Computed values

| Crystal | Space group | System | Functional | Remark | ΔE$_{f}$ [eV/atom] |
|---|---|---|---|---|---|
| CdSnSTe | P2/m | - | AM05 | doubtful: it includes the strain energy of another functional's geometry | -0.36 |
| Ti$_{4}$Pd | I4/mmm, tetragonal | - | r²SCAN | - | -0.24 |
| YSiGe | P6/mmm, hexagonal | - | HSE06 | doubtful: it includes the strain energy of another functional's geometry | -0.49 |
| CdGeTe2 | P4/mmm | - | PET-OMAD-S (machine-learned potential) | - | -0.18 |
| MgGe$_{12}$ | - | 2D sheet | LDA | doubtful: it includes the strain energy of another functional's geometry | 0.62 |
| Li$_{2}$Ba$_{7}$Sn$_{2}$P$_{12}$O$_{40}$ | P$\bar{1}$, triclinic | - | LDA | doubtful: it includes the strain energy of another functional's geometry | -2.84 |
| BiAlO3 | P21/m | - | GAM | - | -1.77 |
| Ru$_{2}$PtAl$_{3}$ | P4/mmm, tetragonal | - | r²SCAN | - | -0.91 |
| Sc$_{4}$NbGa$_{3}$ | I4/mmm, tetragonal | - | MACE-MPA-0 (machine-learned potential) | - | -0.45 |
| In2CoSn | F-43m | - | SevenNet-0 (machine-learned potential) | - | 0.39 |
| Al3B3N4Sb2 | P3m1 | - | LDA | doubtful: it includes the strain energy of another functional's geometry | -0.43 |
| RuNi$_{2}$Cu$_{2}$ | Imm2, orthorhombic | - | PBEsol | - | 0.14 |
| ordered Cd$_{2}$Sn$_{0.5}$Si$_{0.5}$O$_{4}$ | P2/m, monoclinic | - | LDA | doubtful: it includes the strain energy of another functional's geometry | -1.76 |
| CaBi$_{2}$S$_{4}$ | I422, tetragonal | - | MS2 | - | -0.61 |
| W$_{4}$Fe | I4/m, tetragonal | - | r²SCAN | - | 0.16 |
| SrRh$_{2}$S$_{6}$ | P$\bar{3}$1m, trigonal | - | r²SCAN | - | -0.63 |
| MgSc2CSn | P4/mmm | - | r²SCAN | - | -0.71 |
| ordered SrSb$_{1.5}$As$_{0.5}$P | P1, triclinic | - | PBEsol | - | -0.48 |
| D022 NbAl3 | I4/mmm | - | r²SCAN | - | -0.49 |
| YRu2P2 | P4/nmm | - | HSE06 | doubtful: it includes the strain energy of another functional's geometry | -1.15 |
| neptunium disilicide | C2/c, monoclinic | - | MACE-MPA-0 (machine-learned potential) | - | -0.28 |
| HfMoCo$_{2}$Si$_{4}$ | Pmmm, orthorhombic | - | PBEsol | - | -0.39 |
| La3CuSnS7 | P63 | - | PBEsol | - | -1.60 |
| InYTe2 | Cccm | - | WC | doubtful: it includes the strain energy of another functional's geometry | -0.81 |